{"compound": "Al2Se5", "space_group": "C2/m", "system": "-2% uniaxial deformation along [010]", "method": "r²SCAN+D3(BJ)", "distance from selenium to the furthest atom in its first coordination sphere [Å]": 2.658, "average Poisson strain [%]": 0.511}
{"compound": "Cu2HgZrSe2Te2", "space_group": "Fmm2", "system": "(100) plane strained biaxially by +1%", "method": "DFT (r2SCAN)", "distance from selenium to the furthest atom in its first coordination sphere [Å]": 2.760, "strain perpendicular to the (100) plane [%]": -1.062}
{"compound": "Mg8SeSTe6", "space_group": "Pm", "system": "+1% uniaxial deformation along [010]", "method": "hybrid DFT (HSE06)", "distance from selenium to the furthest atom in its first coordination sphere [Å]": 2.591, "average Poisson strain [%]": -0.344}
{"compound": "elemental selenium (Se)", "space_group": "C2/m", "system": "3 GPa", "method": "r²SCAN+D3(BJ)", "distance from selenium to the furthest atom in its first coordination sphere [Å]": 2.154, "volume change [%]": -13.57}
{"compound": "Hf2SnPtSe8", "space_group": "P2/m", "system": "+1.2% uniaxial strain along [100]", "method": "r²SCAN+D3(BJ)", "distance from selenium to the furthest atom in its first coordination sphere [Å]": 2.722, "average Poisson strain [%]": -0.408}
{"compound": "GaPSSe3", "space_group": "P1", "system": "(001) plane strained biaxially by +1%", "method": "DFT (r2SCAN)", "distance from selenium to the furthest atom in its first coordination sphere [Å]": 2.429, "strain perpendicular to the (001) plane [%]": -1.059}
{"compound": "Ag2ZnSiSSe3", "space_group": "Cm", "system": "(100) plane strained biaxially by -0.8%", "method": "hybrid DFT (HSE06)", "distance from selenium to the furthest atom in its first coordination sphere [Å]": 2.659, "strain perpendicular to the (100) plane [%]": 0.673}
{"compound": "Cu2CdSnSeTe3", "space_group": "Cm", "system": "+3% uniaxial deformation along [010]", "method": "DFT (r2SCAN)", "distance from selenium to the furthest atom in its first coordination sphere [Å]": 2.693, "average Poisson strain [%]": -0.914}
{"compound": "Cu2InGaSe2S2", "space_group": "Fmm2", "system": "-0.75% uniaxial deformation along [010]", "method": "DFT (r2SCAN)", "distance from selenium to the furthest atom in its first coordination sphere [Å]": 2.586, "average Poisson strain [%]": 0.225}
{"compound": "CdZnSSe", "space_group": "Pmm2", "system": "(001) plane strained biaxially by +1.2%", "method": "DFT (r2SCAN)", "distance from selenium to the furthest atom in its first coordination sphere [Å]": 2.633, "strain perpendicular to the (001) plane [%]": -1.526}
{"compound": "Cd3Hg3Se2Te4", "space_group": "Cm", "system": "-1.2% uniaxial deformation along [010]", "method": "DFT (r2SCAN)", "distance from selenium to the furthest atom in its first coordination sphere [Å]": 2.727, "average Poisson strain [%]": 0.413}
{"compound": "Sn3GeSe4", "space_group": "Pm", "system": "-0.75% uniaxial deformation along [010]", "method": "r²SCAN+rVV10", "distance from selenium to the furthest atom in its first coordination sphere [Å]": 2.792, "average Poisson strain [%]": 0.335}